Task: estimate the r²SCAN result for Se (#152).
Answer: theoretical largest gap near EF 0.658 eV and theoretical energy gap between occupied and unoccupied states 0.658 eV
In experiments on it, the band gap is 1.8 eV (grey (trigonal)).

Task: estimate the rSCAN result for Mg2CdZnS4 (#121) (+1.2% biaxial strain in the (001) plane).
Answer: theoretical largest gap near EF 2.766 eV and theoretical energy gap between occupied and unoccupied states 2.766 eV